Calculated properties

C6H8ClCuN2(20-1) surface (space group #15), outermost layer a half-occupied layer of H, subsurface NH, C, C, C, H, CuC, 2 H, HCl, CH, C, N, N, C, CH, HCl, 2 H, CuC, H, C, C, C, NH, 4 H and NH, from the bulk band edges
functional: HSE06
conduction band minimum below the vacuum level: 3.33 eV

Bi3SbSe3(001) surface (space group #11), outermost layer BiSe2, subsurface 2 Bi, from the bulk band edges
functional: HSE06
conduction band minimum below the vacuum level: 4.45 eV

CuAu-ordered Ga2AsP(100) surface, outermost layer GaP, subsurface GaAs, from the bulk band edges
functional: r2SCAN
conduction band minimum below the vacuum level: 3.74 eV

MnMgGe2O6(010) surface (space group #15), outermost layer MgO2, subsurface MnGe2O2, from the bulk band edges
functional: r2SCAN+U
conduction band minimum below the vacuum level: 3.86 eV

Al2SbAs(101) surface (space group #122), outermost layer a half-occupied layer of Al, subsurface Sb, from the bulk band edges
functional: r2SCAN+rVV10
conduction band minimum below the vacuum level: 3.56 eV

Tb3Si2S8I (space group C2/c), (001) surface, ending in Si over S, from the bulk band edges
functional: r2SCAN
remark: 4f levels left out
conduction band minimum below the vacuum level: 3.94 eV

Ba2CuO6H6(001) surface (space group #14), outermost layer O, subsurface 2 H, Cu, a half-occupied layer of H and O, from the bulk band edges
functional: HSE06
conduction band minimum below the vacuum level: 1.77 eV

Rb3CrF7 (space group P4/mbm), (110) surface, ending in half a plane of Rb2F2 over Rb, from the bulk band edges
functional: r2SCAN+U
conduction band minimum below the vacuum level: 5.10 eV

half-Heusler BiNiY(110) surface, outermost layer BiNiY, subsurface BiNiY, from the bulk band edges
functional: HSE06
conduction band minimum below the vacuum level: 3.26 eV

B20 RuSi(100) surface, outermost layer Ru, subsurface Si, from the bulk band edges
functional: r2SCAN
conduction band minimum below the vacuum level: 4.41 eV

Na(H3PO4)(HSO4) (space group P21), (001) surface, ending in H over O, O and P, from the bulk band edges
functional: HSE06
conduction band minimum below the vacuum level: 0.39 eV

CaFeOSe (space group Pnma), (013) surface, ending in O over Fe, from the bulk band edges
functional: r2SCAN
conduction band minimum below the vacuum level: 2.66 eV

BaH2TeO2F4(010) surface (space group #31), outermost layer 2 O, subsurface 2 H, from the bulk band edges
functional: r2SCAN
conduction band minimum below the vacuum level: 1.74 eV

C5H6O6U (space group P21/c), (010) surface, ending in H over H, H, HC (out of H3C), O, O (out of CO), half a plane of C, half a plane of C, half a plane of C, C (out of CO), 2 H (out of H3C), 2 O and O, from the bulk band edges
functional: HSE06
conduction band minimum below the vacuum level: 3.37 eV

NaCl(210) surface, outermost layer NaCl, subsurface NaCl, from the bulk band edges
functional: HSE06
conduction band minimum below the vacuum level: 1.06 eV
experiment: NaCl (Fm-3m): electron affinity = 0.5 eV

AlGaCu2Se2S2(110) surface (space group #5), outermost layer Se, subsurface Ga, from the bulk band edges
functional: HSE06
conduction band minimum below the vacuum level: 3.80 eV

CuCd2P2O8(100) surface (space group #2), outermost layer a half-occupied layer of Cu, subsurface O, from the bulk band edges
functional: r2SCAN
conduction band minimum below the vacuum level: 4.87 eV

CdLi2SiS4(120) surface (space group #31), outermost layer Li, subsurface S, Cd, a half-occupied layer of S and S, from the bulk band edges
functional: r2SCAN
conduction band minimum below the vacuum level: 2.91 eV

CoBaN3(11-1) surface (space group #12), outermost layer N, subsurface N and N, from the bulk band edges
functional: HSE06
conduction band minimum below the vacuum level: 1.57 eV

Ca2ScGaTe5 (space group Cmc21), (100) surface, ending in Ca2ScGaTe5 over Ca2ScGaTe5, from the bulk band edges
functional: r2SCAN+rVV10
conduction band minimum below the vacuum level: 4.03 eV

Zn2HgSe3(101) surface (space group #9), outermost layer Se, subsurface HgZn2Se, from the bulk band edges
functional: r2SCAN+rVV10
conduction band minimum below the vacuum level: 4.83 eV

Si2NCl5(001) surface (space group #14), outermost layer Cl, subsurface Cl, Cl, Si and N, from the bulk band edges
functional: HSE06
conduction band minimum below the vacuum level: 1.77 eV

rhombohedral ZrCoF6(01-12) surface, outermost layer a half-occupied layer of F, subsurface 2 F and CoZr, from the bulk band edges
functional: HSE06
conduction band minimum below the vacuum level: 3.52 eV

Ba2CdB2O6(20-1) surface (space group #12), outermost layer O, subsurface B, from the bulk band edges
functional: r2SCAN
conduction band minimum below the vacuum level: 2.27 eV